DFT results

MgRuRhSi (F-43m) by SevenNet-l3i5 (machine-learned potential) => lowest zone-center optical phonon frequency (negative if imaginary) 176.6 cm⁻¹
TaFeRhZn (F-43m) by DFT (PBEsol) => lowest zone-center optical phonon frequency (negative if imaginary) 175.0 cm⁻¹
AlGeP (P3m1) by DFT (PBEsol) => lowest zone-center optical phonon frequency (negative if imaginary) 67.32 cm⁻¹
ZrPtCuAl (F-43m) by DFT (PBEsol) => lowest zone-center optical phonon frequency (negative if imaginary) 91.65 cm⁻¹
Sc3Co2Si4 (C2/m) by DFT (PBEsol) => lowest zone-center optical phonon frequency (negative if imaginary) 130.3 cm⁻¹
MnFe2Co8Ni (Cmm2) by MEAM (force field) => lowest zone-center optical phonon frequency (negative if imaginary) 137.1 cm⁻¹
KAs2 (C2/m) by DFT (PBEsol) => lowest zone-center optical phonon frequency (negative if imaginary) 38.37 cm⁻¹
AgSbS2 (Pnma) by PET-OMAD-S (machine-learned potential) => lowest zone-center optical phonon frequency (negative if imaginary) 19.63 cm⁻¹
Ni4AgAl5 (P4/mmm) by DFT (PBEsol) => lowest zone-center optical phonon frequency (negative if imaginary) 68.33 cm⁻¹
Sn2Si7C (R3m) by PET-OMAD-S (machine-learned potential) => lowest zone-center optical phonon frequency (negative if imaginary) 40.58 cm⁻¹
Mn2TiSe4 (Cm) by DFT (PBEsol) => lowest zone-center optical phonon frequency (negative if imaginary) 100.5 cm⁻¹
Mg2Ir3Zn3 (Amm2) by DFT (PBEsol) => lowest zone-center optical phonon frequency (negative if imaginary) 73.83 cm⁻¹
Sr2Cu2Zn (Immm) by PET-OMat-S (machine-learned potential) => lowest zone-center optical phonon frequency (negative if imaginary) 63.19 cm⁻¹
Cs2NaTiCl6 (Fm-3m) by PET-OMat-S (machine-learned potential) => lowest zone-center optical phonon frequency (negative if imaginary) 44.08 cm⁻¹
Zr5VRu4 (P4/mmm) by SevenNet-0 (machine-learned potential) (remark: not the ground state) => lowest zone-center optical phonon frequency (negative if imaginary) 34.87 cm⁻¹
CaPt2GeSi (P4/nmm) by PET-OMAD-S (machine-learned potential) => lowest zone-center optical phonon frequency (negative if imaginary) 51.14 cm⁻¹
CrBO4 (I-4) by DFT (PBEsol) => lowest zone-center optical phonon frequency (negative if imaginary) 176.4 cm⁻¹
BiGaO3 (Pnma) by SevenNet-0 (machine-learned potential) => lowest zone-center optical phonon frequency (negative if imaginary) -51.72 cm⁻¹
Hf2Zr2SnS10 (C2/m) by rVV10 => lowest zone-center optical phonon frequency (negative if imaginary) 33.94 cm⁻¹
Cs5AuAs2 (R-3m) by DFT (PBEsol) => lowest zone-center optical phonon frequency (negative if imaginary) 29.59 cm⁻¹
Ta2NbCN2 (P3m1) by DFT (PBEsol) => lowest zone-center optical phonon frequency (negative if imaginary) 119.0 cm⁻¹
Mg6AuBi2 (P-62m) by PET-OMat-S (machine-learned potential) => lowest zone-center optical phonon frequency (negative if imaginary) 41.74 cm⁻¹
Au7Ag5 (C2/m) by PET-OMAD-S (machine-learned potential) => lowest zone-center optical phonon frequency (negative if imaginary) 46.18 cm⁻¹
Y5RuAg4 (P4/mmm) by DFT (PBEsol) => lowest zone-center optical phonon frequency (negative if imaginary) 39.70 cm⁻¹